Simulation summary

AlSc2Tc [Fm-3m, no. 225]
functional: r²SCAN+rVV10
magnetic moment: 0.0 μB/atom